Computed values

We ran r2SCAN meta-GGA on Y4Pt2Ga5 (space group P2/m) and found that its reflectance at a wavelength of 450 nm is 51 %, its reflectance at a wavelength of 550 nm is 54 %, its reflectance at a wavelength of 633 nm is 59 % and its reflectance at a wavelength of 650 nm is 60 %. We ran r2SCAN meta-GGA on Ca3Mg4Cu2 (space group C2/m) and found that its reflectance at a wavelength of 450 nm is 71 %, its reflectance at a wavelength of 550 nm is 78 %, its reflectance at a wavelength of 633 nm is 79 % and its reflectance at a wavelength of 650 nm is 79 %. We ran r2SCAN meta-GGA on BaMg6In4 (space group P-6m2) and found that its reflectance at a wavelength of 450 nm is 72 %, its reflectance at a wavelength of 550 nm is 70 %, its reflectance at a wavelength of 633 nm is 71 % and its reflectance at a wavelength of 650 nm is 70 %. When Y4CoAg3 (space group P4/mmm) is calculated with r2SCAN meta-GGA, the reflectance at a wavelength of 450 nm is 39 %, the reflectance at a wavelength of 550 nm is 40 %, the reflectance at a wavelength of 633 nm is 43 % and the reflectance at a wavelength of 650 nm is 44 %. When Cu2PdSe4 (space group Imma) is calculated with r2SCAN meta-GGA, the reflectance at a wavelength of 450 nm is 52 %, the reflectance at a wavelength of 550 nm is 58 %, the reflectance at a wavelength of 633 nm is 57 % and the reflectance at a wavelength of 650 nm is 57 %. We ran r2SCAN meta-GGA on ZnGa7Al4 (space group P-1) and found that its reflectance at a wavelength of 450 nm is 94 %, its reflectance at a wavelength of 550 nm is 93 %, its reflectance at a wavelength of 633 nm is 93 % and its reflectance at a wavelength of 650 nm is 93 %. We ran r2SCAN meta-GGA on SrMnGe3 (space group P63/mmc) and found that its reflectance at a wavelength of 450 nm is 54 %, its reflectance at a wavelength of 550 nm is 57 %, its reflectance at a wavelength of 633 nm is 55 % and its reflectance at a wavelength of 650 nm is 56 %. When Mg3Ag2Ga9 (space group Immm) is calculated with r2SCAN meta-GGA, the reflectance at a wavelength of 450 nm is 74 %, the reflectance at a wavelength of 550 nm is 73 %, the reflectance at a wavelength of 633 nm is 73 % and the reflectance at a wavelength of 650 nm is 73 %. We ran r2SCAN meta-GGA on Sr2Ir2Si (space group C2/c) and found that its reflectance at a wavelength of 450 nm is 44 %, its reflectance at a wavelength of 550 nm is 43 %, its reflectance at a wavelength of 633 nm is 44 % and its reflectance at a wavelength of 650 nm is 45 %. When FeAu4 (space group I4/mmm) is calculated with r2SCAN meta-GGA, the reflectance at a wavelength of 450 nm is 55 %, the reflectance at a wavelength of 550 nm is 54 %, the reflectance at a wavelength of 633 nm is 68 % and the reflectance at a wavelength of 650 nm is 70 %. When SrAuGe (space group P63/mmc) is calculated with r2SCAN meta-GGA, the reflectance at a wavelength of 450 nm is 57 %, the reflectance at a wavelength of 550 nm is 53 %, the reflectance at a wavelength of 633 nm is 54 % and the reflectance at a wavelength of 650 nm is 55 %. We ran r2SCAN meta-GGA on Y2TiIr4P3 (space group P-4m2) and found that its reflectance at a wavelength of 450 nm is 46 %, its reflectance at a wavelength of 550 nm is 43 %, its reflectance at a wavelength of 633 nm is 39 % and its reflectance at a wavelength of 650 nm is 39 %. We ran r2SCAN meta-GGA on Pd4Au4Bi (space group I4/mmm) and found that its reflectance at a wavelength of 450 nm is 56 %, its reflectance at a wavelength of 550 nm is 59 %, its reflectance at a wavelength of 633 nm is 63 % and its reflectance at a wavelength of 650 nm is 64 %. We ran r2SCAN meta-GGA on Ti4Sn2CO (space group P-3m1) and found that its reflectance at a wavelength of 450 nm is 48 %, its reflectance at a wavelength of 550 nm is 50 %, its reflectance at a wavelength of 633 nm is 52 % and its reflectance at a wavelength of 650 nm is 54 %. We ran r2SCAN meta-GGA on ScTaCr4 (space group F-43m) and found that its reflectance at a wavelength of 450 nm is 61 %, its reflectance at a wavelength of 550 nm is 66 %, its reflectance at a wavelength of 633 nm is 69 % and its reflectance at a wavelength of 650 nm is 70 %. We ran r2SCAN meta-GGA on Sc4C7 (space group P21/c) and found that its reflectance at a wavelength of 450 nm is 38 %, its reflectance at a wavelength of 550 nm is 42 %, its reflectance at a wavelength of 633 nm is 43 % and its reflectance at a wavelength of 650 nm is 43 %. When Ti5P3O (space group P63/mcm) is calculated with r2SCAN meta-GGA, the reflectance at a wavelength of 450 nm is 44 %, the reflectance at a wavelength of 550 nm is 55 %, the reflectance at a wavelength of 633 nm is 62 % and the reflectance at a wavelength of 650 nm is 63 %. When alpha-tantalum hemicarbide (space group P-3m1) is calculated with r2SCAN meta-GGA, the reflectance at a wavelength of 450 nm is 46 %, the reflectance at a wavelength of 550 nm is 49 %, the reflectance at a wavelength of 633 nm is 50 % and the reflectance at a wavelength of 650 nm is 51 %. When YNiAuIn (space group F-43m) is calculated with r2SCAN meta-GGA, the reflectance at a wavelength of 450 nm is 38 %, the reflectance at a wavelength of 550 nm is 59 %, the reflectance at a wavelength of 633 nm is 63 % and the reflectance at a wavelength of 650 nm is 64 %. When CaMg14Hf (space group P-6m2) is calculated with r2SCAN meta-GGA, the reflectance at a wavelength of 450 nm is 79 %, the reflectance at a wavelength of 550 nm is 80 %, the reflectance at a wavelength of 633 nm is 78 % and the reflectance at a wavelength of 650 nm is 78 %. When BaPt4Ge12 (space group Im-3) is calculated with r2SCAN meta-GGA, the reflectance at a wavelength of 450 nm is 50 %, the reflectance at a wavelength of 550 nm is 43 %, the reflectance at a wavelength of 633 nm is 45 % and the reflectance at a wavelength of 650 nm is 48 %. When Ca3YIn2 (space group Pmc21) is calculated with r2SCAN meta-GGA, the reflectance at a wavelength of 450 nm is 51 %, the reflectance at a wavelength of 550 nm is 55 %, the reflectance at a wavelength of 633 nm is 55 % and the reflectance at a wavelength of 650 nm is 54 %. We ran r2SCAN meta-GGA on Y8CP3Se3 (space group R-3m) and found that its reflectance at a wavelength of 450 nm is 28 %, its reflectance at a wavelength of 550 nm is 23 %, its reflectance at a wavelength of 633 nm is 19 % and its reflectance at a wavelength of 650 nm is 19 %. We ran r2SCAN meta-GGA on HfPdZn11 (space group C2/m) and found that its reflectance at a wavelength of 450 nm is 53 %, its reflectance at a wavelength of 550 nm is 56 %, its reflectance at a wavelength of 633 nm is 59 % and its reflectance at a wavelength of 650 nm is 59 %. When Sc2MgTiN (space group P4/mmm) is calculated with r2SCAN meta-GGA, the reflectance at a wavelength of 450 nm is 44 %, the reflectance at a wavelength of 550 nm is 50 %, the reflectance at a wavelength of 633 nm is 47 % and the reflectance at a wavelength of 650 nm is 47 %. We ran r2SCAN meta-GGA on Sc4Pd3Cu (space group P4/mmm) and found that its reflectance at a wavelength of 450 nm is 23 %, its reflectance at a wavelength of 550 nm is 38 %, its reflectance at a wavelength of 633 nm is 58 % and its reflectance at a wavelength of 650 nm is 62 %. We ran r2SCAN meta-GGA on Y4Ir3Ga (space group Pmm2) and found that its reflectance at a wavelength of 450 nm is 55 %, its reflectance at a wavelength of 550 nm is 56 %, its reflectance at a wavelength of 633 nm is 58 % and its reflectance at a wavelength of 650 nm is 58 %. When Sc2ZrIr2 (space group P-3m1) is calculated with r2SCAN meta-GGA, the reflectance at a wavelength of 450 nm is 50 %, the reflectance at a wavelength of 550 nm is 53 %, the reflectance at a wavelength of 633 nm is 52 % and the reflectance at a wavelength of 650 nm is 51 %. We ran r2SCAN meta-GGA on La8Au2Zn (space group C2/m) and found that its reflectance at a wavelength of 450 nm is 65 %, its reflectance at a wavelength of 550 nm is 67 %, its reflectance at a wavelength of 633 nm is 67 % and its reflectance at a wavelength of 650 nm is 67 %. We ran r2SCAN meta-GGA on HfZr2 (space group Cmcm) and found that its reflectance at a wavelength of 450 nm is 60 %, its reflectance at a wavelength of 550 nm is 63 %, its reflectance at a wavelength of 633 nm is 60 % and its reflectance at a wavelength of 650 nm is 60 %. We ran r2SCAN meta-GGA on MgIn4 (space group P4/mmm) and found that its reflectance at a wavelength of 450 nm is 90 %, its reflectance at a wavelength of 550 nm is 91 %, its reflectance at a wavelength of 633 nm is 91 % and its reflectance at a wavelength of 650 nm is 91 %. We ran r2SCAN meta-GGA on BaSrAuGeSi2 (space group Fmmm) and found that its reflectance at a wavelength of 450 nm is 41 %, its reflectance at a wavelength of 550 nm is 42 %, its reflectance at a wavelength of 633 nm is 40 % and its reflectance at a wavelength of 650 nm is 40 %.